DFT results

YPt₇Al₄ (I4/mmm, No. 139)
functional: r2SCAN meta-GGA
formation energy from the elements: -1.08 eV/atom